kesterite-type ZnCu₂SiTe₄, temperature: 600, bands: hse06, carriers: holes, doping: 19 by r2SCAN's bands fitted to HSE06's (with spin-orbit coupling) → band gap of the bands used, in HSE06 with spin-orbit coupling 1.08 eV
AlSe (aluminum monoselenide) (#160) by HSE06+D3 → formation energy -0.78 eV per atom
V2B3 (Cmcm) by r²SCAN → shear modulus 254 GPa, Young's modulus 591 GPa
Al₃Zn₃Ag₅ (#160) by r²SCAN → density 7.71 g/cm³, energy above competing phases 17 meV/atom, cohesive energy 2.72 eV/atom, states at Fermi level 0.24 per eV per atom
V₃BN (#164) by r²SCAN → magnetic moment 0.00 μB per atom
HgSi₂O₅ (#14) by r2SCANh → calculated least direct gap 5.20 eV, calculated band gap with spin-orbit coupling 4.77 eV, density 4.78 g/cm³, energy above competing phases 36 meV/atom
Os₃Mn₂C (#187) by r²SCAN → shear modulus 189 GPa, Young's modulus 446 GPa
TlGeO₃ (#221), (210) surface by r2SCAN+rVV10 (remark: perhaps lowered by a distortion) → surface energy 0.73 J/m²
Ta3Ru (P4/mmm) by r²SCAN → density 15.91 g/cm³, energy above competing phases -28 meV/atom, cohesive energy 7.85 eV/atom, states at Fermi level 0.36 per eV per atom
Sn₃Ir₂ (#164) by r²SCAN → formation energy -0.13 eV per atom
SnK₂P₂ (#72) by r2SCAN+rVV10 → formation energy -0.47 eV per atom
NOF₃ (trifluoramine oxide) (#160) by HSE06 → calculated least direct gap 7.90 eV
AlAu₄Pt₂ (#139) by r2SCAN, from the Fermi surface → mean plasma frequency 7.70 eV
thortveitite (Sc2Si2O7) (C2/m) by HSE06 → calculated least direct gap 6.58 eV
TlH₂PO₄ (thallium dihydrogen phosphate) (#2) by r2SCAN+rVV10 → density 4.98 g/cm³, energy above competing phases -15 meV/atom, cohesive energy 4.44 eV/atom; vs experiment: TlH2PO4 (phase not stated): density 4.726 g/cm³ (monoclinic)
IrNa₃B (#129) by r2SCAN, from the optical spectrum → plasma energy of the free electrons 4.29 eV